DFT results

Crystal  Space group  System  Method  Remark  Magnetic moment [Bohr magnetons per atom]
Co<sub>4</sub>Ni<sub>2</sub>Pd<sub>3</sub>Pt<sub>3</sub>  P1  -  HSE06  -  1.0
Co<sub>2</sub>Ni<sub>2</sub>Ru<sub>3</sub>  Cm  (010) facet, 3.9 Å thick film  r2SCAN  -  1.1
Co<sub>2</sub>Pt<sub>6</sub>RhSc<sub>3</sub>  C2/m  -  r2SCAN  -  0.4
FeIr<sub>2</sub>Rh  Pmm2  -  LDA+SOC  not the ground state  0.5
O<sub>6</sub>Pb<sub>2</sub>RuSr  P2<sub>1</sub>/c  (001) facet, 4.1 Å thick film  r2SCAN  -  0.0
Fe<sub>2</sub>Pt  I4<sub>1</sub>/amd  (001) facet, 11.3 Å thick film  r2SCAN  -  2.2
Ni<sub>5</sub>Pt<sub>3</sub>Rh<sub>6</sub>  Amm2  -  PBEsol  -  0.4
Co<sub>2</sub>Ni<sub>3</sub>  I4/mmm  (001) facet, 17.5 Å thick film  r²SCAN+rVV10  -  1.2
AgAlCo<sub>2</sub>  P3m1  (11-20) facet, 8.1 Å thick film  r²SCAN+rVV10  -  0.9
Co<sub>3</sub>Pd  I4/mmm  -  HSE06  -  1.6
CoGaMo<sub>4</sub>S<sub>8</sub>  F-43m  -  r2SCAN  -  0.1
Ti2Nb2In  -  (010) film, about 11 Å thick (on the ordered crystal's own axes), with Sn for the outermost In  PBEsol  -  0.0
AlCoNiPt  R3m  (11-20) facet, 4.0 Å thick film  PBEsol+SOC  -  0.5
Co6Fe3AlIn2  Immm  -  r2SCAN  -  1.3
EuPd3  -  (111) film, about 7 Å thick, with La for the outermost Eu  PBEsol+U  -  0.6
O<sub>6</sub>Ta<sub>2</sub>V  C2/m  (010) facet, 5.6 Å thick film  PBEsol  doubtful: two programs disagree under PBEsol  0.3
NiPd7Cu2  Amm2  -  HSE06  -  0.3
TiAlO3  Pnma  -  HSE06  -  0.2
Al<sub>3</sub>CoIrNi  Amm2  (010) facet, 4.1 Å thick film  PBEsol  -  0.0
AlCr<sub>2</sub>Fe  F-43m  (110) facet, 8.0 Å thick film  PBEsol  doubtful  0.4
FeHgO  C2/m  -  PBEsol  -  1.0
CoCu  R-3m  (11-20) facet, 7.4 Å thick film  rev-vdW-DF2  -  0.8
Zr3TiVAg  I4/mmm  -  WC  doubtful  0.1
Al<sub>12</sub>Cr  Im-3  (001) facet, 7.5 Å thick film  HSE06  -  0.2